Calculated properties

IrNbTa₂ in #131; LDA; mean density of states in a window of roughly ±0.4 eV centred on EF 0.657 states/eV per atom
Cu3Au-type SnPt₃; OFR2; mean density of states in a window of roughly ±0.4 eV centred on EF 0.340 states/eV per atom
NiBaO₃ in #186, substitutional Cr impurity at the Ni site, 1/6 substitution; PBEsol; unit cell dimension a 5.602 Å; c-axis length 4.757 Å; average distance from the dopant site to its 6 nearest neighbors 1.888 Å; volumetric strain based on volume per atom -0.210 %
Ga₂Pt₂Ba in #139, neutral missing Ga atom, 25-atom simulation cell, with respect to the elemental phases; HSE06 (remark: doubtful: it includes the strain energy of another functional's geometry); formation energy E_f 1.58 eV
SiC₃N₄ in #6; HSE06+BSE; binding energy of the lowest zero-momentum exciton 0.339 eV; E_opt (first bright exciton) 3.997 eV; n at 589 nm including e–h interaction 2.363
Sn₂CdZnAs₄ in #1; CAM-B3LYP; computed band gap 2.55 eV
Ag3Zn6GaB2O12 in I222; r2SCAN; atomic volume 11.1 A^3/atom
RhPtPd6 in P4/mmm, neutral Pd vacancy (next to 8 Pd and 4 Pt), 32-atom cell; r2SCAN+rVV10; mean density of states in a window of roughly ±0.4 eV centred on EF 1.580 states/eV per atom
BiZnCu in #216, (110) face, d_slab = 6.6 Å; HSE06; computed band gap 0.00 eV
W₄Ta₂CN₅ in #156, neutral missing N atom (site 5 of 5), 48-atom simulation cell, with respect to the elemental phases; optB88-vdW (remark: doubtful: it includes the strain energy of another functional's geometry); formation energy E_f 3.79 eV
Ag3Cu7 in P4/mmm, (101) surface, 8.4 Å film; LDA; E_vac − EF 4.74 eV
ordered HfS₁.₅Te₀.₅ in #12, 2D sheet, 3 layers thick; HSE06+D3; computed minimum vertical band gap 0.703 eV
AlY₃Mg₂ in #164; optPBE-vdW; mean density of states in a window of roughly ±0.4 eV centred on EF 0.880 states/eV per atom
chalcopyrite InCuS₂ in #122, substitutional Hf impurity at the In site, 1/8 substitution; HSE06; computed maximum bandgap in the neighbourhood of the Fermi energy 1.333 eV; computed ε(lowest unoccupied) − ε(highest occupied) 0.000 eV; vs experiment: undoped InCuS2 (chalcopyrite, I-42d): band gap = 1.5 eV
Zn₃MgSeSTe₂ in #5; HSE06; density ρ 4.700 g cm⁻³; mean nearest-neighbor separation 2.509 Å; unit cell dimension a 8.358 Å; lattice parameter b 23.59 Å; c-axis length 5.927 Å; lattice angle β of the conventional cell 134.8 degrees
Bi₂Ni₃Te₂, (001) slab, ≈12-Å-thick layer with the outermost Bi substituted by P, indices in the ordered crystal's lattice basis; HISS; E_vac − EF 5.12 eV
chalcopyrite ZnSiSb₂, (110) face, d_slab = 10.7 Å; r2SCAN+D4; computed minimum vertical band gap 0.755 eV
Ga₅In₃Se₆S₂ in #156, neutral missing In atom (site 1 of 3), 48-atom simulation cell, with respect to the elemental phases; PET-OMat-S+D3(BJ) (machine-learned potential); formation energy E_f 1.94 eV
AlGa₃TeSe₃ in #156; r2SCAN+D3(BJ); unit cell dimension a 3.836 Å; c-axis length 32.77 Å
IrHf₄As in #124, (101) face, d_slab = 8.4 Å; HSE06 (remark: doubtful: it includes the strain energy of another functional's geometry); E_surf 1.87 J/m²
Ga₃N₂P in #119, neutral missing Ga atom (next to 2 N and 2 P), 30-atom simulation cell, with respect to the elemental phases; PBEsol; formation energy E_f 1.98 eV
C14 Co₂Ta; PBEsol+DMFT; maximum dynamically screened moment of a d shell in the paramagnetic state 0.364 Bohr magnetons; maximum short-time (τ = 0) d-shell moment 1.513 Bohr magnetons
AuSr₂ in #58, neutral Sr self-interstitial, periodic cell with 24 atoms; SOGGA; mean density of states in a window of roughly ±0.4 eV centred on EF 0.737 states/eV per atom
In2AlPSb2 in Cm, Si substituting for Al (next to 2 P and 2 Sb), 1 in 6; r2SCAN; unit cell dimension a 14.40 Å; lattice parameter b 4.405 Å; c-axis length 12.28 Å; average distance from the dopant site to its 4 nearest neighbors 2.549 Å; volumetric strain based on volume per atom -0.149 %
Bi₂YbO₄I in #123, neutral missing Bi atom, 32-atom simulation cell, with respect to the elemental phases; TM (remark: doubtful: it includes the strain energy of another functional's geometry); formation energy E_f 7.70 eV
CmAs in Fm-3m, (001) surface, 8.7 Å film; PBEsol; mean nearest-neighbor separation 2.874 Å; geometric slab thickness excluding atomic radii 5.889 Å; shortest nearest-neighbor distance 2.837 Å
Hf₄S in #13, (001) face, d_slab = 8.6 Å; PBEsol; mean density of states in a window of roughly ±0.2 eV centred on EF 1.242 states/eV per atom
Hg₂Sn₄SeS₂Te₃ in #6; HSE06; computed band gap 0.74 eV
η-Sn₄Au in #68, (001) face, d_slab = 13.0 Å; r2SCAN (remark: doubtful); mean density of states in a window of roughly ±0.2 eV centred on EF 0.407 states/eV per atom
SnTiScN in #186; MACE-MPA-0 (machine-learned potential); lowest q = 0 optical phonon frequency ν_opt (minus sign if imaginary) 61.87 cm^-1
InZn₂Hf₃ in #123; PET-OMat-S (machine-learned potential); VRH shear modulus G 41.79 GPa; isotropic Young's modulus in the Voigt–Reuss–Hill (VRH) scheme 110.3 GPa; C11 138.9 GPa; C12 87.38 GPa; C13 83.48 GPa; C33 132.5 GPa
Ir3Se2Te4 in C2/m; LAK; mean density of states in a window of roughly ±0.4 eV centred on EF 0.178 states/eV per atom